Calculated properties

ScAsO3 (space group Pnma) by HSE06 hybrid DFT => calculated min. direct gap 3.71 eV, theoretical density 4.70 g/cc, ΔE vs. competing phases 105 meV per atom
ordered LaTe0.75S0.25 (space group R-3m, rhombohedral) by DFT-LDA => ΔEf -1.8 eV/atom
Cs2SiAs2 (space group Ibam) by r2SCAN meta-GGA => ε∞ (r2SCAN) 5.50
CaLa2In3 (space group P-3m1, trigonal) by r2SCAN meta-GGA => r2SCAN pairing gap variation over the Fermi surface, with spin-orbit correction if any 37 %, clean-limit λL (r2SCAN, SOC-corrected where applicable) 78 nm, ξ_clean (r²SCAN, incl. spin-orbit coupling correction, if any) 351 nm, λ × mean-squared phonon energy 54.7 meV², logarithmic average phonon frequency ω_log in r2SCAN, including any spin-orbit correction 7.0 meV